Simulation summary

When YSc2AlN4 (space group R-3m, #166) is calculated with MACE-MPA-0 (machine-learned potential), the K0 is 188 GPa. We ran LDA on HfC (space group Fm-3m, #225) (using the NbC cell parameters) (remark: doubtful) and found that its K0 is 406 GPa. In experiments on unstrained HfC (Fm-3m), the bulk modulus is 241 GPa (298 K). When SnSiO4 (space group Cmmm, #65) is calculated with MACE-MPA-0 (machine-learned potential), the K0 is 227 GPa. When ThCu2H2 (space group P6/mmm, #191) is calculated with SevenNet-0 (machine-learned potential), the K0 is 126 GPa. We ran PBEsol on B2 MgAg and found that its K0 is 73 GPa. As measured, it has a bulk modulus of 66 GPa. We ran PET-OMAD-S (machine-learned potential) on In4GaSb5 (space group R3m, #160) and found that its K0 is 42 GPa. When Hg3ZnS2Se2 (space group Cm, #8) is calculated with MACE-MPA-0 (machine-learned potential), the K0 is 47 GPa. We ran PBEsol on C49 HfSi2 and found that its K0 is 139 GPa. We ran PET-OMat-S (machine-learned potential) on Li3CaMnP3 (space group R-3, #148) and found that its K0 is 45 GPa. We ran PET-MAD-S 1.6 (machine-learned potential) on K2ZrWSe6 (space group P4/mmm, #123) and found that its K0 is 61 GPa. We ran MACE-MPA-0 (machine-learned potential) on In2GaP3 (space group P3m1, #156) and found that its K0 is 69 GPa. We ran MACE-MPA-0 (machine-learned potential) on Cd2SnSiN4 (space group Pc, #7) and found that its K0 is 133 GPa. When Ba2OI2 (space group Ibam, #72) is calculated with MACE-MPA-0 (machine-learned potential), the K0 is 23 GPa. We ran WC on antiperovskite Sr3SnO (space group Pm-3m) and found that its K0 is 51 GPa. We ran PET-OMat-S (machine-learned potential) on Na3Au (space group Fm-3m) and found that its K0 is 19 GPa. When cubic ZrO2 (space group Fm-3m) is calculated with PBE, the K0 is 236 GPa. In experiments on ZrO2 (cubic, Fm-3m), the bulk modulus is 239 GPa (film, nanostructure, nanocrystalline, 5-10 nm grains, stabilizer-free, derived from indentation, nanoindentation).